crystal & space group & functional & result \\
\hline
Rh2Ni6Cr3 & P-1, #2 & r²SCAN & main component Vzz of the EFG tensor at Rh -2.00 ×10²¹ V/m²; ηQ(Rh) 0.47 \\
Ti4RhIr & P4/mmm & r²SCAN & modulus of rigidity (G) 99.7 GPa; Young's modulus E 253 GPa; ν 0.27; volumetric mass density 8.85 g/cc; hydrostatic bulk modulus 183 GPa; AU 0.14 \\